{"compound": "Ca2Mg5Y", "space_group": "I4/mmm", "system": "(100) surface, 5.3 Å film", "method": "DFT-HSE06", "remark": "doubtful: it includes the strain energy of another functional's geometry", "surface energy [J/m2]": 0.70}
{"compound": "Ni2Si(111) surface", "space_group": "Fm-3m", "system": "slab thickness = 6.1 Å", "method": "DFT-PBEsol", "surface energy [J/m2]": 1.57}
{"compound": "AlV2N(11-20) surface", "space_group": "R-3m", "system": "slab thickness = 4.3 Å", "method": "DFT-HSE06", "remark": "doubtful: it includes the strain energy of another functional's geometry", "surface energy [J/m2]": 2.18}
{"compound": "CoTa5(010) surface", "space_group": "Cmmm", "system": "slab thickness = 6.6 Å", "method": "DFT-r2SCAN", "surface energy [J/m2]": 2.76}
{"compound": "Hf3Si(111) surface", "space_group": "Pm-3m", "system": "slab thickness = 9.7 Å", "method": "DFT-PBEsol", "surface energy [J/m2]": 1.76}
{"compound": "Zn2CdSTe2(11-20) surface", "space_group": "P3m1", "system": "slab thickness = 4.2 Å", "method": "DFT-HSE06", "surface energy [J/m2]": 0.23}
{"compound": "InPt2Y(010) surface", "space_group": "P2_1/m", "system": "slab thickness = 4.4 Å", "method": "DFT-r2SCAN", "surface energy [J/m2]": 1.14}
{"compound": "CuYSTe(010) surface", "space_group": "P2_1/c", "system": "slab thickness = 11.0 Å", "method": "DFT-r2SCAN", "surface energy [J/m2]": 0.83}
{"compound": "Sc2Te3(010) surface", "space_group": "C2/c", "system": "slab thickness = 6.1 Å", "method": "DFT-PBEsol", "surface energy [J/m2]": 0.45}
{"compound": "RuO2(001) surface", "space_group": "C2/m", "system": "slab thickness = 10.8 Å", "method": "DFT (LDA)", "remark": "doubtful: it includes the strain energy of another functional's geometry", "surface energy [J/m2]": 1.27}
{"compound": "TiSbTe(100) surface", "space_group": "Immm", "system": "slab thickness = 11.1 Å", "method": "r²SCAN+SOC", "remark": "doubtful: it includes the strain energy of another functional's geometry", "surface energy [J/m2]": 0.99}
{"compound": "Zr2IrP", "space_group": "P21/m", "system": "(001) surface, 21.2 Å film", "method": "PET-OMat-S (machine-learned potential)", "surface energy [J/m2]": 1.48}
{"compound": "VPd5", "space_group": "Cmmm", "system": "(010) surface, 11.4 Å film", "method": "DFT-PBEsol", "surface energy [J/m2]": 1.69}
{"compound": "Ni2Nb(100) surface", "space_group": "Cmcm", "system": "slab thickness = 7.8 Å", "method": "vdW-DF3-opt1", "remark": "doubtful: it includes the strain energy of another functional's geometry", "surface energy [J/m2]": 2.75}
{"compound": "RbBrF2(11-20) surface", "space_group": "R-3m", "system": "slab thickness = 9.1 Å", "method": "N12", "remark": "doubtful: it includes the strain energy of another functional's geometry", "surface energy [J/m2]": 0.09}
{"compound": "Hf2ZnC", "space_group": "P63/mmc", "system": "(10-10) surface, 14.0 Å film", "method": "DFT (LDA)", "remark": "doubtful: it includes the strain energy of another functional's geometry", "surface energy [J/m2]": 2.42}
{"compound": "Pt8In", "space_group": "I4/mmm", "system": "(001) surface, 5.9 Å film", "method": "DFT-HSE06", "remark": "doubtful: it includes the strain energy of another functional's geometry", "surface energy [J/m2]": 1.90}
{"compound": "In2Rh(10-10) surface", "space_group": "P-62m", "system": "slab thickness = 12.8 Å", "method": "N12", "remark": "doubtful: it includes the strain energy of another functional's geometry", "surface energy [J/m2]": 1.10}
{"compound": "FeCoPt", "space_group": "Imm2", "system": "(100) surface, 3.9 Å film", "method": "DFT-PBEsol", "surface energy [J/m2]": 2.47}
{"compound": "Rb2FrBr3(10-10) surface", "space_group": "P-3m1", "system": "slab thickness = 12.8 Å", "method": "DFT-HSE06", "surface energy [J/m2]": 0.27}
{"compound": "Rh2TaMg(110) surface", "space_group": "P4/mmm", "system": "slab thickness = 4.3 Å", "method": "MACE-MPA-0 (machine-learned potential)", "surface energy [J/m2]": 1.65}
{"compound": "ZnCoSrP(101) surface", "space_group": "P4/nmm", "system": "slab thickness = 3.5 Å", "method": "DFT-PBEsol", "surface energy [J/m2]": 1.05}
{"compound": "In2GaPSb2", "space_group": "I-4m2", "system": "(100) surface, 4.4 Å film", "method": "HISS", "remark": "doubtful: it includes the strain energy of another functional's geometry", "surface energy [J/m2]": 0.46}
{"compound": "LaSeCl", "space_group": "Pnma", "system": "(100) surface, 15.0 Å film", "method": "HISS", "remark": "doubtful: it includes the strain energy of another functional's geometry", "surface energy [J/m2]": 0.72}